1. NiZnSb [F4̄3m]: r2SCAN + Boltzmann transport with electron-phonon scattering (remark: this method missed its lab check on Hall coefficients for a constant mean free path) initial slope dρ_H/dB of the ordinary Hall resistivity at 295 K (negative if electron-like) 1.42 ×10⁻¹⁰ m³/C, μ_Hall (T = 295 K, e-ph scattering only) 18 cm²/(V s)
2. Rb₂Zn₅Sb₄ [Cmcm], r2SCAN-relaxed structure, b < a < c: LAK + Boltzmann transport with a constant mean free path (remark: the same calculation in r2SCAN missed its lab check; without dispersion, so weakly bound layers or chains may lie too far apart; its Fermi surface is small, so slight doping could change this greatly; it has a gap, or nearly one, in some functional, so may be no metal; a component's sign depends on the scattering that is assumed; so anisotropic that a polycrystal's value can lie far from the mean) weak-field ordinary Hall coefficient at 295 K with the magnetic field along the a axis -2550 ×10⁻¹⁰ m³/C, ordinary Hall effect (OHE) coefficient in a weak b-axis magnetic field at 295 K (negative for electrons) -1650 ×10⁻¹⁰ m³/C, 295 K low-field ordinary Hall coefficient (B along c, electrons negative, holes positive) -123 ×10⁻¹⁰ m³/C, low-field ordinary Hall constant at 295 K, averaged over field directions (positive if hole-like) -1440 ×10⁻¹⁰ m³/C
3. Zr₃Cu₄Si₂ [P6̄2m], structure optimized with r2SCAN: HSE06 + Boltzmann transport with a constant mean free path (remark: the same calculation in r2SCAN missed its lab check; a component's sign depends on the scattering that is assumed) weak-field ordinary Hall coefficient at 295 K with the magnetic field along the a axis -10.3 ×10⁻¹⁰ m³/C, 295 K low-field ordinary Hall coefficient (B along c, electrons negative, holes positive) -3.22 ×10⁻¹⁰ m³/C, low-field ordinary Hall constant at 295 K, averaged over field directions (positive if hole-like) -7.92 ×10⁻¹⁰ m³/C
4. KCu₄As₂ [R3̄m], structure optimized with r2SCAN: r2SCAN + Boltzmann transport with a constant relaxation time (remark: this method missed its lab check on Hall coefficients for a constant mean free path; the mean Hall coefficient's sign depends on the scattering that is assumed; so anisotropic that a polycrystal's value can lie far from the mean; numerically unsure, as it hardly conducts in one direction) weak-field ordinary Hall coefficient at 295 K with the magnetic field along the a axis -2.56 ×10⁻¹⁰ m³/C, 295 K low-field ordinary Hall coefficient (B along c, electrons negative, holes positive) 3.95 ×10⁻¹⁰ m³/C, low-field ordinary Hall constant at 295 K, averaged over field directions (positive if hole-like) -0.391 ×10⁻¹⁰ m³/C
5. LuAuGe [P6₃mc], structure optimized with r2SCAN: r2SCAN + Boltzmann transport with a constant relaxation time (remark: this method missed its lab check on Hall coefficients for a constant mean free path; the mean Hall coefficient's sign depends on the scattering that is assumed) weak-field ordinary Hall coefficient at 295 K with the magnetic field along the a axis 129 ×10⁻¹⁰ m³/C, 295 K low-field ordinary Hall coefficient (B along c, electrons negative, holes positive) 148 ×10⁻¹⁰ m³/C, low-field ordinary Hall constant at 295 K, averaged over field directions (positive if hole-like) 135 ×10⁻¹⁰ m³/C
6. γ''-NbNi3 [I4/mmm], r2SCAN structure: r2SCAN + Boltzmann transport with a constant mean free path (remark: this method missed its lab check) weak-field ordinary Hall coefficient at 295 K with the magnetic field along the a axis 1.05 ×10⁻¹⁰ m³/C, 295 K low-field ordinary Hall coefficient (B along c, electrons negative, holes positive) 0.659 ×10⁻¹⁰ m³/C, low-field ordinary Hall constant at 295 K, averaged over field directions (positive if hole-like) 0.919 ×10⁻¹⁰ m³/C
7. B2 ScAl [Pm3̄m], structure optimized with r2SCAN: LAK + Boltzmann transport with a constant mean free path (remark: the same calculation in r2SCAN missed its lab check) initial slope dρ_H/dB of the ordinary Hall resistivity at 295 K (negative if electron-like) -0.594 ×10⁻¹⁰ m³/C
8. NaCu₄S₄ [P3̄m1], structure optimized with r2SCAN: r2SCAN + Boltzmann transport with a constant relaxation time (remark: this method missed its lab check on Hall coefficients for a constant mean free path; so anisotropic that a polycrystal's value can lie far from the mean; numerically unsure, as it hardly conducts in one direction) weak-field ordinary Hall coefficient at 295 K with the magnetic field along the a axis 10.5 ×10⁻¹⁰ m³/C, 295 K low-field ordinary Hall coefficient (B along c, electrons negative, holes positive) 10.6 ×10⁻¹⁰ m³/C, low-field ordinary Hall constant at 295 K, averaged over field directions (positive if hole-like) 10.5 ×10⁻¹⁰ m³/C